Compound & Space group & System & Theory & Remark & Result \\
\hline
LaZr3 & P4/mmm & - & GGA-PBEsol & - & bulk resistivity × MFP, basal plane 7.159 10⁻¹⁶ Ω m²; ρ_0λ along c 10.81 10⁻¹⁶ Ω m²; Hill-averaged Poisson ratio 0.292; longitudinal sound velocity v_l (polycrystalline) 3.930 km/s; transverse sound velocity v_t of the polycrystalline aggregate 2.130 km/s; Debye temperature from elastic constants 243.6 K \\
TiTa2Mn & P4/mmm & - & HISS+SOC & - & calculated band-gap energy 0.00 eV \\
WMo2S4Te2 & Cm & +2% uniaxial strain along [010] & r2SCAN+D3(BJ) & - & strain-induced change in total energy 4.344 meV atom⁻¹; uniaxial tensile stress (negative in compression) 3.325 GPa \\
CaAg2Ge2 & I4/mmm & uniaxially strained by +2% along [110] & r²SCAN & without LO-TO splitting & highest optical phonon frequency at Γ 257 1/cm \\